Compound & Space group & Case & Theory & Result \\
\hline
Cs2Pb2STe2 & C2/m & (010) surface, 10.5 Å film & HSE06 hybrid DFT & mean distance to the closest neighbouring atom 2.954 angstrom; film thickness measured between the outermost atomic centers 8.402 angstrom; shortest nearest-neighbor distance 2.652 angstrom \\
SnAt2 & P6_3mc, #186 & ultrathin sheet, 3-layer & r2SCAN+rVV10 & mean distance to the closest neighbouring atom 3.263 angstrom; vertical height h between the lowest and highest atoms 18.36 angstrom; mean spacing of neighbouring layers 7.230 angstrom \\
Ta3Nb4Rh & P4/mmm, #123 & (110) surface, thickness t = 4.6 Å & r2SCAN meta-GGA & mean distance to the closest neighbouring atom 2.650 angstrom; film thickness measured between the outermost atomic centers 2.311 angstrom; shortest nearest-neighbor distance 2.584 angstrom \\
Nb2RhCo & P4/mmm & (110) surface, 5.9 Å film & r2SCAN meta-GGA & mean distance to the closest neighbouring atom 2.599 angstrom; film thickness measured between the outermost atomic centers 3.960 angstrom; shortest nearest-neighbor distance 2.559 angstrom \\
Ra2Sn & Fm-3m & (111) surface, 9.8 Å film & r2SCAN meta-GGA & mean distance to the closest neighbouring atom 3.758 angstrom; film thickness measured between the outermost atomic centers 7.603 angstrom; shortest nearest-neighbor distance 3.755 angstrom \\
TiCoP & Pnma, #62 & (001) surface, thickness t = 13.5 Å & r2SCAN meta-GGA & mean distance to the closest neighbouring atom 2.316 angstrom; film thickness measured between the outermost atomic centers 12.40 angstrom; shortest nearest-neighbor distance 2.165 angstrom \\
AuGa2 & Fm-3m & (111) surface, 10.5 Å film & r2SCAN meta-GGA & mean distance to the closest neighbouring atom 2.636 angstrom; film thickness measured between the outermost atomic centers 8.748 angstrom; shortest nearest-neighbor distance 2.619 angstrom \\
Au3Sb2 & R-3m, #166 & (11-20) surface, thickness t = 5.9 Å & r2SCAN meta-GGA & mean distance to the closest neighbouring atom 2.724 angstrom; film thickness measured between the outermost atomic centers 3.906 angstrom; shortest nearest-neighbor distance 2.692 angstrom \\
La2Al2Ge & Cmcm, #63 & (100) surface, thickness t = 8.2 Å & r2SCAN meta-GGA & mean distance to the closest neighbouring atom 2.816 angstrom; shortest nearest-neighbor distance 2.515 angstrom \\
Mg2SeTe & P3m1, #156 & (11-20) surface, thickness t = 13.2 Å & HSE06 hybrid DFT & mean distance to the closest neighbouring atom 2.597 angstrom; film thickness measured between the outermost atomic centers 11.80 angstrom; shortest nearest-neighbor distance 2.485 angstrom \\
Y2NiN2 & I4/mmm, #139 & (001) surface, thickness t = 11.9 Å & r2SCAN meta-GGA & mean distance to the closest neighbouring atom 2.088 angstrom; film thickness measured between the outermost atomic centers 9.834 angstrom; shortest nearest-neighbor distance 1.897 angstrom \\
CoAl12 & Im-3, #204 & (001) surface, thickness t = 3.7 Å & r2SCAN meta-GGA & mean distance to the closest neighbouring atom 2.610 angstrom; film thickness measured between the outermost atomic centers 2.787 angstrom; shortest nearest-neighbor distance 2.541 angstrom \\